DFT results

## neutral complex [ReO₂(C₆H₆O₇)(OH)(H₂O)] in water, distorted octahedral, singlet, ligand bound by 1 alcohol O and 1 carboxyl O, protonated at carboxyl O ×2; ligand, in any protonation state: citrate
B3LYP-D4/C-PCM with no outer waters results
highest ν_harm: 3779 cm-1

## aqueous [Cr(C2H8N2)2(H2O)2]³⁺, octahedral, quartet, ligand bound by 4 amine N; ligand, in any protonation state: ethylenediamine
B3LYP-D4/C-PCM with no outer waters results
highest ν_harm: 3795 cm-1